First-principles data

Task: estimate the scalar-relativistic r²SCAN result for the iodine–barium neutral-atom pair in isolation (lowest-energy electronic solution found, classical scattering integral over the repulsive part of the pair potential, energy as E_CM) (remark: not checked against measurements).
Answer: transport cross section at 100 eV 6.78 Å², transport cross section at 300 eV 4.09 Å², transport cross section at 1000 eV 2.20 Å² and transport cross section at 3000 eV 1.15 Å²

Q: What does HSE06 on r²SCAN geometries give for a Zn atom (bonded to 4 O and 1 H; to 4 O without the defect; 1.85 Å from the defect) at an O vacancy holding two H (charge 0; as two H on metals; the missing O was bonded to 3 Ga; nearest metals Ga at 1.6 Å, Ga at 2.1 Å, Ga at 2.8 Å, Ga at 2.9 Å and Zn at 3.3 Å) in InGaZnO4 (amorphous, quench rate = 3 K/ps) (remark: such values missed their lab check; a learned potential made the glass; includes a lasting rearrangement of the glass; the sign means little, as η is near 1)?
A: The ⁶⁷Zn quadrupole coupling C_Q (eQV_zz/h) is -14.6 MHz.

Task: estimate the r²SCAN (VASP) result for Ge on Al's site at the antiphase boundary on (111) in Al3Sc [Pm-3m] (with a shift of 1/2[1-10], relative to its site in the bulk) (remark: not checked against measurements).
Answer: site energy at 1.1 Å from the fault center with 8 Al and 4 Sc neighbors -0.191 eV, site energy at 1.1 Å from the fault center with 9 Al and 3 Sc neighbors -0.045 eV, site energy at 3.5 Å from the fault center with 4 Sc and 8 Al neighbors -0.157 eV and site energy at 10.6 Å from the fault center with 4 Sc and 8 Al neighbors 0.002 eV

Q: What does hybrid DFT (HSE06) give for a nearest-neighbor V_{Zn}–Ga_{Zn} pair in B4 ZnO (charge +1, spin 1, about Cs symmetry, nucleus: O with 3 Zn at 1.89 to 1.91 Å, 3.49 Å from the atom with the most spin)?
A: The ¹⁷O Fermi contact term is -3.93 MHz, the ¹⁷O anisotropic HFCC A_aniso (A∥ = A_iso + 2A_aniso) is -3.14 MHz, the quadrupolar coupling constant χ of oxygen-17 is 2.84 MHz, the asymmetry parameter η is 0.01, the spin density integrated over the atom's Voronoi cell is 0.039 electrons and the s-projected spin magnetization within the atom's PAW sphere is 0.001 electrons.

Task: estimate the rev-vdW-DF2//r²SCAN+rVV10 result for the reaction O-H* + MoCp2H2 → O-MoH2(C5H5)* + CpH (MoCp2H2 = bis(cyclopentadienyl)dihydridomolybdenum) at a full inhibitor layer of (dimethylamino)trimethylsilane (bound by SiMe3(NMe2) + H* → SiC3H9* + C2H7N; 2.7 per nm²) on a-Al2O3 (7.2 OH/nm²) (1.11 nm² supercell) (remark: not checked against measurements; from a constrained structure, not a true saddle; one patch of a glass that a learned potential made; the slab has a lower form).
Answer: transition-state energy relative to the separated reactants 3.94 eV, ΔE‡ (from the adsorbed state) 4.53 eV and change in transition-state energy due to the inhibitor (inhibited − uninhibited, most favorable site on each) 3.29 eV

Task: estimate the HSE06 (partly with r²SCAN force constants) + Boltzmann transport (3- and 4-phonon and isotope scattering) result for rutile GeO2 [P42/mnm] (300 K, relaxation-time approximation).
Answer: upper cutoff frequency for 10% of the cumulative phonon thermal conductivity 1.1 THz, upper cutoff frequency for 50% of the cumulative phonon thermal conductivity 4.1 THz and upper cutoff frequency for 90% of the cumulative phonon thermal conductivity 9.9 THz

Task: estimate the r²SCAN with semicore states result for amorphous InGaZnO_x (In/Ga/Zn molar ratio 3/1/2) (pristine) (remark: such values missed their lab check, which had only other elements; a learned potential made the glass).
Answer: mean absolute ¹¹⁵In quadrupolar coupling constant C_Q averaged over 7 quenched samples 224 MHz, average absolute indium-115 quadrupole coupling constant C_Q (smallest of 7 quenched samples) 209 MHz, largest site-averaged ¹¹⁵In C_Q magnitude among 7 quenched models 240 MHz and scatter (1σ) of the mean size of the quadrupole coupling C_Q of ¹¹⁵In (over 7 quenched samples) 12 MHz

Q: What does r²SCAN ΔSCF on r²SCAN+rVV10 geometries give for a Si atom (bonded to 4 O) of intact adsorbed Si(OEt)4 on bare Si(100) slab with p(2×2) dimer buckling (surface coverage 0.85 nm⁻²) (remark: its lab check passed, but had no case like this; at best metastable, as a reacted form is lower)?
A: The Si 2p3/2 core-level binding energy (CLBE, from the surface's pre-adsorption vacuum level, aligned to one measured peak) is 108.40 eV, the Si 2p3/2 core-level shift with respect to the substrate line is 4.16 eV, the initial-state Si 2p3/2 chemical shift referenced to the substrate signal is 2.08 eV and the final-state contribution to the Si 2p3/2 core-level shift relative to the substrate peak is 2.08 eV.